Within GGA-PBEsol, Sc2CF2 [P-3m1] is found to have a bulk modulus of 52 GPa. ZrCo4Sn [F-43m, #216] was studied in MACE-MPA-0 (machine-learned potential), where its bulk modulus equals 165 GPa. Ni2PdIn [P4/mmm, #123] was studied in SevenNet-l3i5 (machine-learned potential), where its bulk modulus equals 137 GPa. Within GGA-PBEsol, CdY4Se7 [Cm, #8] is found to have a bulk modulus of 68 GPa. FrKI2 [R-3m, #166] was studied in BEEF-vdW, where its bulk modulus equals 9 GPa. Sc6CuAuIn4 [I4/mmm] was studied in PET-OMat-S (machine-learned potential), where its bulk modulus equals 72 GPa. HfZr2SnC4 [P3m1, #156] was studied in PET-OMAD-S (machine-learned potential), where its bulk modulus equals 150 GPa. Within GGA-PBEsol, ordered HgIn0.5Al0.5Br2 [Cm, #8] is found to have a bulk modulus of 10 GPa. CSi4 [C2/m, #12] was studied in PET-OMAD-S (machine-learned potential), where its bulk modulus equals 117 GPa. La4Cu2LiZnSi4 [Imm2, #44] was studied in GGA-PBEsol, where its bulk modulus equals 78 GPa. MnRh2Al3 [P4/mmm, #123] was studied in GGA-PBEsol, where its bulk modulus equals 186 GPa. Within GGA-PBEsol, CuGa2AsS2 [I-4m2, #119] is found to have a bulk modulus of 79 GPa. CsGaF4 [P4/mmm] was studied in GGA-PBEsol, where its bulk modulus equals 57 GPa. SbInO3 [Pna21] was studied in GGA-PBEsol, where its bulk modulus equals 96 GPa. Within PET-MAD-S 1.6 (machine-learned potential), ordered Mg0.25Cd0.75S0.5Te0.5 [Amm2, #38] is found to have a bulk modulus of 46 GPa. Ag5Sn [R32, #155] was studied in HSE, where its bulk modulus equals 82 GPa.